Sc2InN3 in P-3m1 by DFT (PBEsol) → electron effective mass 0.51 m_e
Cd2SeSO8 in Amm2, using the Cu2SeSO8 cell parameters by DFT (PBEsol) → calculated band gap 2.64 eV
Al5N3As2 in I-4m2 by revPBE → volume 15.0 Å³/atom
BC2N in Pmm2, -2.25% biaxial strain in (100), no Poisson relaxation by DFT (PBE) (remark: without LO-TO splitting) → highest zone-center phonon 1286 cm-1
YLaAl2O6 in R3 by r2SCAN meta-GGA → volume 11.8 Å³/atom
NiAs-type MoN in P63/mmc by r2SCAN meta-GGA → density of states within about 0.2 eV of the Fermi level 0.446 states/eV per atom, mean Fermi velocity 7.271 10⁵ m/s
ZnSnN2 in R-3m by DFT (PBEsol) → volume 11.2 Å³/atom
B2 TiRu in Pm-3m, -1.2% uniaxial strain along [110] by PW91 → lowest optical phonon at the zone centre (negative if imaginary) 215.1 cm⁻¹